DFT results

Al4 Cr3 (#139), neutral vacancy on the aluminum sublattice (VAl) (next to 8 Al and 6 Cr), simulation box of 35 atoms / PBEsol+DMFT / largest long-lived d-shell local moment in the paramagnetic state 2.051 μB / largest instantaneous d-shell moment m<sub>inst</sub> 2.698 μB
Se4 Zr3 (#12), (001) facet, 11.8 Å thick film / r2SCAN / density of states within about 0.2 eV of the Fermi energy 0.292 states/eV per atom